{"compound": "molecule of O2 occupying an interstice of an amorphous InGaZnO4 network quenched at 3 kelvin per picosecond", "system": "q = 0, molecular O2 (S = 1), no metal–O bonds", "method": "r2SCAN", "remark": "a learned potential made the glass", "O–O bond distance [Å]": 1.213, "highest harmonic LVM wavenumber of the defect in a rigid host [cm⁻¹]": 1522, "average net Bader charge on that O [e]": -0.07}